DFT results

[r2SCAN+D3(BJ)] As3 P1 Se6 (Cm) (remark: doubtful: the cell and its end members may not have kept one structure): P2Se3–As2Se3 mixing energy (C2/m endmembers as reference) = 5.738 meV/atom